DFT results

ωB97X-D3(BJ) gives gaseous MgCp(SiH3)⁺ (doublet, cation of: (cyclopentadienyl)(silyl)magnesium) a Mg–C distance (center to ligand) of 2.237 Å, a d(Mg–Si) of 2.874 Å and a Cnt–Mg–Si angle (Cnt = cyclopentadienyl centroid) of 177 degrees.